First-principles data

rev-vdW-DF2 run on Cl adatom on a bare Ni(100) slab, surface concentration 1.04E14 cm-2 finished: minimum Cl-Ni distance between adsorbate Cl and surface Ni = 2.34 angstrom